According to r2SCAN meta-GGA, PtAu2 in C2/m (-1.2% uniaxial strain along [100]) has a lattice constant a of 8.961 Å, a lattice constant b of 4.079 Å, a lattice constant c of 5.746 Å, a density of 19.53 g/cm³, a mean distance to the nearest neighbour of 2.839 Å and a shortest distance from Au to its first shell of neighbours of 2.826 Å.
At the MS0 level, Hf2TaVS4Se4 in C2/m (remark: doubtful: it includes the strain energy of another functional's geometry) shows a formation energy of -1.16 eV/atom.
At the HSE06 hybrid DFT level, CuGaC4P3N in R3m shows a calculated band gap of 4.06 eV.
According to DFT (PBEsol), Cu2HgPbSSe3 in Cm has an elastic Debye temperature of 186.1 K.
At the DFT (PBEsol) level, V2MoSi in Ama2 (remark: without LO-TO splitting) shows a highest zone-center phonon frequency of 366 cm-1.
At the r2SCAN meta-GGA level, LiCd2InSe2S2 in Fmm2 (remark: without LO-TO splitting) shows a highest zone-center phonon frequency of 336 cm-1.
At the DFT-LDA level, Sn2Pb2STe2Se in Pm shows a volume of 28.4 Å³/atom.
At the r2SCAN meta-GGA level, HgBe3STe3 in Amm2 shows a volume of 23.4 Å³/atom.
At the r2SCAN meta-GGA level, Pb2SeTe in P4/nmm (+0.8% biaxial strain in the (001) plane) shows a volume of 32.7 Å³/atom.
At the DFT (PBEsol) level, Ag3Te2 in P4mm shows a bulk modulus of 55 GPa.
According to r2SCAN+SOC, Ta2Mo in Fmmm has a volume of 17.1 Å³/atom.
At the HISS level, MgTi2Rh in P4mm (at 6 GPa) shows a lowest optical phonon at the zone centre (negative if imaginary) of 175.5 cm⁻¹.